Simulation summary

| formula | system | functional | remark | Fermi contact term of the ¹¹⁹Sn hyperfine interaction [MHz] | axial component b of the tin-119 hyperfine tensor (A∥ = A_iso + 2b) [MHz] |
|---|---|---|---|---|---|
| rutile SnO₂ | Va_{O}–Ga_{Sn} complex, charge +2, spin 1/2, about Cs symmetry, nucleus: Sn with 6 O at 2.02 to 2.20 Å, 2.2 Å from the atom with the most spin | hybrid DFT (HSE06) | the isotropic part lacks core polarization | 118 | 6.20 |